Computed values

At the r2SCAN with HSE06's shift level, amorphous Ga0.27Ge0.05Se0.68 (remark: a learned potential made the glass) shows a refractive index at 1550 nm of 2.570.
At the r2SCAN with HSE06's shift level, amorphous Ag0.18Ge0.2S0.62 (remark: a learned potential made the glass) shows a refractive index at 1550 nm of 2.403.
According to r2SCAN with HSE06's shift, amorphous Ge0.06As0.44Te0.37S0.13 (remark: a learned potential made the glass) has a refractive index at 1550 nm of 3.910.
At the r2SCAN with HSE06's shift level, amorphous Ge0.36Se0.14S0.5 (remark: a learned potential made the glass) shows a refractive index at 1550 nm of 2.279.
At the r2SCAN with HSE06's shift level, amorphous As0.19Se0.37S0.44 (remark: a learned potential made the glass) shows a refractive index at 1550 nm of 2.448.
At the r2SCAN with HSE06's shift level, amorphous Sb36Ge24Si10S30 (remark: a learned potential made the glass) shows a refractive index at 1550 nm of 4.069.
According to r2SCAN with HSE06's shift, amorphous Ge0.19Te0.43S0.38 (remark: a learned potential made the glass) has a refractive index at 1550 nm of 3.280.
According to r2SCAN with HSE06's shift, amorphous Ge0.24Te0.26S0.5 (remark: a learned potential made the glass) has a refractive index at 1550 nm of 2.505.
At the r2SCAN with HSE06's shift level, amorphous As0.5Te0.39Se0.11 (remark: a learned potential made the glass) shows a refractive index at 1550 nm of 3.822.
According to r2SCAN with HSE06's shift, amorphous Ge0.05Si0.15Te0.45S0.35 (remark: a learned potential made the glass) has a refractive index at 1550 nm of 3.230.
At the r2SCAN with HSE06's shift level, amorphous Ge0.05Si0.33Se0.62 (remark: a learned potential made the glass) shows a refractive index at 1550 nm of 2.225.
At the r2SCAN with HSE06's shift level, amorphous P0.14Se0.86 (remark: a learned potential made the glass) shows a refractive index at 1550 nm of 2.770.
According to r2SCAN with HSE06's shift, amorphous Ge–Te–Se (30 at.% Ge, 20 at.% Te and 50 at.% Se) (remark: a learned potential made the glass) has a refractive index at 1550 nm of 2.811.
According to r2SCAN with HSE06's shift, amorphous Sb50Ge20Te30 (remark: a learned potential made the glass) has a refractive index at 1550 nm of 5.578.
According to r2SCAN with HSE06's shift, amorphous Sn0.09Ge0.5Si0.11S0.3 (remark: a learned potential made the glass) has a refractive index at 1550 nm of 4.009.
According to r2SCAN with HSE06's shift, amorphous Ga0.2Ge0.3Sb0.12Te0.38 (remark: a learned potential made the glass) has a refractive index at 1550 nm of 4.402.